Crystal & Symmetry & Case & Theory & Remark & Result \\
\hline
bixbyite lanthanum(III) oxide & - & Ar interstitial & HSE06 hybrid DFT & the carriers may be the host's own; a lower state may be missing; this method missed its lab check on levels & E$_{ZPL}$ (hole capture, initial charge -1) 4.55 eV; structural relaxation energy after a defect of charge -1 captures a hole 0.95 eV; average phonon energy ⟨ħω⟩ for hole trapping at a defect of charge -1 45 meV; Huang–Rhys factor S (lower bound, hole capture, q = -1) 20.8; classical NMP hole-capture barrier (initial charge state -1) 3.43 eV; luminescence peak if a centre of charge -1 captures a hole radiatively 3.60 eV \\
zinc blende ZnS & - & B substituting for S & DD-RSH-CAM & - & E$_{ZPL}$ (hole capture, initial charge -1) 2.30 eV; structural relaxation energy after a defect of charge -1 captures a hole 0.58 eV; average phonon energy ⟨ħω⟩ for hole trapping at a defect of charge -1 30 meV; Huang–Rhys factor S (lower bound, hole capture, q = -1) 19.6; classical NMP hole-capture barrier (initial charge state -1) 1.27 eV; luminescence peak if a centre of charge -1 captures a hole radiatively 1.72 eV \\
hafnium zirconate (HfZrO$_{4}$) & P$\bar{1}$, triclinic & Fe substituting for Zr, an ordered alloy & r2SCAN with HSE06 band edges & this method missed its lab check on levels & E$_{ZPL}$ (hole capture, initial charge -2) 3.71 eV; structural relaxation energy after a defect of charge -2 captures a hole 0.76 eV; average phonon energy ⟨ħω⟩ for hole trapping at a defect of charge -2 68 meV; Huang–Rhys factor S (lower bound, hole capture, q = -2) 11.1; classical NMP hole-capture barrier (initial charge state -2) 2.86 eV; free-to-bound emission linewidth at room temperature (hole capture in charge state -2) 0.58 eV \\
gallium(III) antimonide (GaSb) & - & Bi substituting for Ga & DD-RSH-CAM & an unsure finite-size correction & no-phonon line energy for electron trapping by the defect in charge state +1 0.60 eV; E$_{rel}$ (e⁻ capture at q = +1) 0.15 eV; mean energy of the phonons coupled to electron capture by a center of charge +1 16 meV; classical electron capture barrier for charge state +1 0.34 eV; peak emission energy E$_{em}$ for electron capture at charge +1 (if radiative) 0.45 eV; spectral width of the emission at room temperature (e⁻ capture, initial q = +1) 0.21 eV \\
tetragonal GaAlSb$_{2}$ & P$\bar{4}$m2, tetragonal & Pb substituting for Ga, an ordered alloy & HSE06 hybrid DFT & not converged with the cell's size; this method missed its lab check on levels & E$_{ZPL}$ (hole capture, initial charge 0) 0.90 eV; structural relaxation energy after a defect of charge 0 captures a hole 0.14 eV; average phonon energy ⟨ħω⟩ for hole trapping at a defect of charge 0 20 meV; Huang–Rhys factor S (lower bound, hole capture, q = 0) 7.3; classical NMP hole-capture barrier (initial charge state 0) 0.98 eV; luminescence peak if a centre of charge 0 captures a hole radiatively 0.75 eV \\
gallium(III) phosphide (GaP) & - & Ce substituting for Ga & DD-RSH-CAM & not checked against measurements & no-phonon line energy for electron trapping by the defect in charge state +1 1.94 eV; E$_{rel}$ (e⁻ capture at q = +1) 0.38 eV; mean energy of the phonons coupled to electron capture by a center of charge +1 24 meV; classical electron capture barrier for charge state +1 1.62 eV; peak emission energy E$_{em}$ for electron capture at charge +1 (if radiative) 1.56 eV; spectral width of the emission at room temperature (e⁻ capture, initial q = +1) 0.34 eV \\
zinc blende cadmium(II) sulfide & - & Pt interstitial & HSE06 hybrid DFT & a lower state may be missing; this method missed its lab check on levels & no-phonon line energy for electron trapping by the defect in charge state +1 1.26 eV; E$_{rel}$ (e⁻ capture at q = +1) 0.42 eV; mean energy of the phonons coupled to electron capture by a center of charge +1 30 meV; lower bound on the Huang–Rhys factor S for electron capture in charge state +1 14.3; classical electron capture barrier for charge state +1 0.41 eV; peak emission energy E$_{em}$ for electron capture at charge +1 (if radiative) 0.83 eV \\
orthorhombic MgZnO$_{2}$ & Pmc2$_{1}$, orthorhombic & Cr substituting for Mg, an ordered alloy & HSE06 hybrid DFT & this method missed its lab check on levels & no-phonon line energy for electron trapping by the defect in charge state +2 2.01 eV; E$_{rel}$ (e⁻ capture at q = +2) 1.35 eV; mean energy of the phonons coupled to electron capture by a center of charge +2 86 meV; lower bound on the Huang–Rhys factor S for electron capture in charge state +2 15.7; classical electron capture barrier for charge state +2 0.08 eV \\
2H-molybdenum(IV) telluride & - & K substituting for Mo & HSE06 hybrid DFT & - & E$_{ZPL}$ (hole capture, initial charge -2) 0.68 eV; structural relaxation energy after a defect of charge -2 captures a hole 0.05 eV; luminescence peak if a centre of charge -2 captures a hole radiatively 0.63 eV; free-to-bound emission linewidth at room temperature (hole capture in charge state -2) 0.12 eV \\
tetragonal Al$_{2}$SbAs & P$\bar{4}$m2, tetragonal & Ru interstitial, an ordered alloy & DD-RSH-CAM & a lower state may be missing; this method missed its lab check on levels & no-phonon line energy for electron trapping by the defect in charge state +1 0.76 eV; E$_{rel}$ (e⁻ capture at q = +1) 0.17 eV; mean energy of the phonons coupled to electron capture by a center of charge +1 26 meV; lower bound on the Huang–Rhys factor S for electron capture in charge state +1 6.6; classical electron capture barrier for charge state +1 0.50 eV; peak emission energy E$_{em}$ for electron capture at charge +1 (if radiative) 0.59 eV \\
normal spinel magnesium aluminum oxide & - & Sn substituting for Al & r2SCAN with HSE06 band edges & this method missed its lab check on levels & E$_{ZPL}$ (hole capture, initial charge -1) 5.34 eV; structural relaxation energy after a defect of charge -1 captures a hole 1.60 eV; average phonon energy ⟨ħω⟩ for hole trapping at a defect of charge -1 60 meV; Huang–Rhys factor S (lower bound, hole capture, q = -1) 26.6; classical NMP hole-capture barrier (initial charge state -1) 2.17 eV; free-to-bound emission linewidth at room temperature (hole capture in charge state -1) 0.81 eV \\
rhombohedral barium titanium oxide & R3m, rhombohedral & Si substituting for O & r2SCAN with HSE06 band edges & - & E$_{ZPL}$ (hole capture, initial charge +2) 2.86 eV; structural relaxation energy after a defect of charge +2 captures a hole 0.69 eV; average phonon energy ⟨ħω⟩ for hole trapping at a defect of charge +2 77 meV; Huang–Rhys factor S (lower bound, hole capture, q = +2) 9.0; classical NMP hole-capture barrier (initial charge state +2) 1.69 eV; free-to-bound emission linewidth at room temperature (hole capture in charge state +2) 0.57 eV \\
cubic Ga$_{7}$AlAs$_{8}$ & F$\bar{4}$3m, cubic & Re substituting for Al, an ordered alloy & DD-RSH-CAM & - & no-phonon line energy for electron trapping by the defect in charge state +1 1.38 eV; E$_{rel}$ (e⁻ capture at q = +1) 0.07 eV; peak emission energy E$_{em}$ for electron capture at charge +1 (if radiative) 1.31 eV; spectral width of the emission at room temperature (e⁻ capture, initial q = +1) 0.14 eV \\
cubic boron monoarsenide & - & Cd substituting for B & DD-RSH-CAM & not converged with the cell's size; this method missed its lab check on levels & no-phonon line energy for electron trapping by the defect in charge state 0 1.22 eV; E$_{rel}$ (e⁻ capture at q = 0) 0.17 eV; mean energy of the phonons coupled to electron capture by a center of charge 0 63 meV; lower bound on the Huang–Rhys factor S for electron capture in charge state 0 2.7; classical electron capture barrier for charge state 0 1.67 eV; peak emission energy E$_{em}$ for electron capture at charge 0 (if radiative) 1.06 eV \\
Al4Sb3As & P-43m & B on Sb's site, an ordered alloy & HSE06 hybrid DFT & not converged with the cell's size & no-phonon line energy for electron trapping by the defect in charge state -1 1.09 eV; E$_{rel}$ (e⁻ capture at q = -1) 0.30 eV; mean energy of the phonons coupled to electron capture by a center of charge -1 33 meV; lower bound on the Huang–Rhys factor S for electron capture in charge state -1 9.1; classical electron capture barrier for charge state -1 0.52 eV; peak emission energy E$_{em}$ for electron capture at charge -1 (if radiative) 0.79 eV \\
cubic SrTiO3 & Pm-3m & Ir on Sr's site & r2SCAN with HSE06 band edges & a charge may not be stable & no-phonon line energy for electron trapping by the defect in charge state +2 1.82 eV; E$_{rel}$ (e⁻ capture at q = +2) 0.66 eV; mean energy of the phonons coupled to electron capture by a center of charge +2 76 meV; lower bound on the Huang–Rhys factor S for electron capture in charge state +2 8.7; classical electron capture barrier for charge state +2 0.51 eV; spectral width of the emission at room temperature (e⁻ capture, initial q = +2) 0.56 eV \\